Computed values

HSE06 predicts that CrV3Sb2(PO4)6 (space group P1) has a calculated smallest direct band-gap energy Eg,dir of 3.06 eV and a calculated Eg^SOC of 3.02 eV. HSE06 predicts that orthorhombic FrScO2 (space group Pna21) has a calculated smallest direct band-gap energy Eg,dir of 4.61 eV, a calculated Eg^SOC of 4.60 eV and a calculated lowest direct bandgap including spin-orbit interaction of 4.60 eV. HSE06 gives Ag2BeSiSe4 (space group I-4) a calculated smallest direct band-gap energy Eg,dir of 2.44 eV and a calculated Eg^SOC of 2.40 eV. GW (G0W0@r²SCAN) gives trigonal Ba3TiSn2O9 (space group P-3m1) a calculated smallest direct band-gap energy Eg,dir of 4.89 eV, a Z factor at the valence band edge of 0.75, a QP weight at the CBM of 0.79, a calculated Eg^SOC of 4.68 eV and a calculated lowest direct bandgap including spin-orbit interaction of 4.90 eV. HSE06 gives orthorhombic Fr2Pt3S4 (space group Fmmm) a calculated smallest direct band-gap energy Eg,dir of 2.76 eV, a calculated Eg^SOC of 2.59 eV and a calculated lowest direct bandgap including spin-orbit interaction of 2.73 eV. HSE06 predicts that C8H14N2O9Sr (space group C2/c) has a calculated smallest direct band-gap energy Eg,dir of 6.06 eV and a calculated Eg^SOC of 6.04 eV. HSE06 predicts that orthorhombic Cs2FeO4 (space group Pnma) has a calculated smallest direct band-gap energy Eg,dir of 3.53 eV. HSE06 gives tetragonal YAgS2 (space group I41md) a calculated smallest direct band-gap energy Eg,dir of 3.15 eV and a calculated Eg^SOC of 1.87 eV. HSE06 predicts that rhombohedral Bi2Sb2Te3Se3 (space group R3m) has a calculated smallest direct band-gap energy Eg,dir of 0.54 eV, a calculated Eg^SOC of 0.06 eV and a calculated lowest direct bandgap including spin-orbit interaction of 0.06 eV. HSE06 predicts that orthorhombic Zn2SiO5 (space group Imm2) has a calculated smallest direct band-gap energy Eg,dir of 4.44 eV and a calculated Eg^SOC of 4.40 eV. HSE06 predicts that orthorhombic C5H7O2Tl (space group Iba2) has a calculated smallest direct band-gap energy Eg,dir of 4.01 eV, a calculated Eg^SOC of 3.89 eV and a calculated lowest direct bandgap including spin-orbit interaction of 3.98 eV. HSE06 predicts that cubic Rb2PrNpO6 (space group Fm-3m) (remark: 4f levels left out) has a calculated smallest direct band-gap energy Eg,dir of 3.17 eV, a calculated Eg^SOC of 2.73 eV and a calculated lowest direct bandgap including spin-orbit interaction of 2.75 eV. HSE06 gives rhombohedral Bi3O4F (space group R-3m) a calculated smallest direct band-gap energy Eg,dir of 3.35 eV, a calculated Eg^SOC of 3.12 eV and a calculated lowest direct bandgap including spin-orbit interaction of 3.14 eV. HSE06 gives monoclinic Na3Ce2CrS6 (space group C2/m) a calculated smallest direct band-gap energy Eg,dir of 2.36 eV. r2SCAN predicts that trigonal RbLiHfF6 (space group P-31c) has a calculated smallest direct band-gap energy Eg,dir of 8.22 eV and a calculated Eg^SOC of 8.21 eV. HSE06 predicts that monoclinic Ba3RuO6 (space group C2/m) has a calculated smallest direct band-gap energy Eg,dir of 1.26 eV. r2SCAN predicts that PuTa3O10 (space group Fddd) has a calculated smallest direct band-gap energy Eg,dir of 2.05 eV and a calculated Eg^SOC of 1.55 eV. HSE06 predicts that Fr4CuSi2O7 (space group P-1) has a calculated smallest direct band-gap energy Eg,dir of 3.76 eV and a calculated Eg^SOC of 3.70 eV. r²SCAN+U+rVV10 gives triclinic RbCu2MnCl8 (space group P-1) a calculated smallest direct band-gap energy Eg,dir of 0.46 eV. HSE06 predicts that triclinic C17H15NO3 (space group P-1) has a calculated smallest direct band-gap energy Eg,dir of 3.29 eV and a calculated Eg^SOC of 3.14 eV. HSE06 predicts that monoclinic K2CdBr4 (space group P21) has a calculated smallest direct band-gap energy Eg,dir of 4.49 eV, a calculated Eg^SOC of 4.38 eV and a calculated lowest direct bandgap including spin-orbit interaction of 4.38 eV. GW (G0W0@r²SCAN) gives monoclinic InTaO4 (space group C2/m) a calculated smallest direct band-gap energy Eg,dir of 6.14 eV, a Z factor at the valence band edge of 0.76, a QP weight at the CBM of 0.83, a calculated Eg^SOC of 5.56 eV and a calculated lowest direct bandgap including spin-orbit interaction of 6.13 eV. HSE06 predicts that monoclinic CuMnInTe3 (space group Cm) has a calculated smallest direct band-gap energy Eg,dir of 1.56 eV and a calculated Eg^SOC of 1.46 eV. HSE06 gives rhombohedral Ag2PbHgBr6 (space group R3) a calculated smallest direct band-gap energy Eg,dir of 2.68 eV, a calculated Eg^SOC of 2.26 eV and a calculated lowest direct bandgap including spin-orbit interaction of 2.54 eV. HSE06 gives C5H8N2O (space group P-1) a calculated smallest direct band-gap energy Eg,dir of 6.52 eV and a calculated Eg^SOC of 6.50 eV. HSE06 predicts that rhombohedral Ba3Mo2O9 (space group R-3c) has a calculated smallest direct band-gap energy Eg,dir of 4.27 eV and a calculated Eg^SOC of 4.21 eV. HSE06 gives tetragonal K2YbMgBi2 (space group P-4m2) a calculated smallest direct band-gap energy Eg,dir of 1.15 eV, a calculated Eg^SOC of 0.68 eV and a calculated lowest direct bandgap including spin-orbit interaction of 0.71 eV. HSE06 predicts that NaGeAsO5 (space group C2/c) has a calculated smallest direct band-gap energy Eg,dir of 3.85 eV and a calculated Eg^SOC of 3.85 eV. HSE06 gives orthorhombic Mg2GeTe4 (space group Pnma) a calculated smallest direct band-gap energy Eg,dir of 1.24 eV, a calculated Eg^SOC of 0.90 eV and a calculated lowest direct bandgap including spin-orbit interaction of 1.02 eV. HSE06 predicts that BaTa6O16 (space group Amm2) has a calculated smallest direct band-gap energy Eg,dir of 4.46 eV, a calculated Eg^SOC of 3.72 eV and a calculated lowest direct bandgap including spin-orbit interaction of 4.44 eV. HSE06 gives K2Tb2ZrS6 (space group C2/m) (remark: 4f levels left out) a calculated smallest direct band-gap energy Eg,dir of 3.10 eV. r²SCAN+rVV10 gives orthorhombic C13H8Br2O (space group Ccc2) a calculated smallest direct band-gap energy Eg,dir of 3.05 eV.